DFT results

Task: estimate the r2SCAN+rVV10 result for CdTe (cadmium telluride) [#194].
Answer: density ρ 7.13 g/cm^3, energy of cohesion 2.29 eV atom⁻¹ and total DOS at the Fermi energy 0.192 per eV per atom
As measured, CdTe (F-43m) has a cohesive energy of 2.2 eV per atom. As measured, CdTe (cubic, F-43m) has a density of 5.86 g/cm³.